Computed values

1. clean Ir(111) surface after uptake of 3.9 I atoms/nm², in-plane supercell area: 0.76 nm2: r2SCAN+rVV10 (remark: from a provisional projection) average per-bond ICOHP of a 3-fold iridium-coordinated iodine adatom at an fcc site (I–Ir bonds) -1.72 eV, avg. I-Ir ICOBI bond order (fcc hollow, added I bonded to 3 Ir) 0.30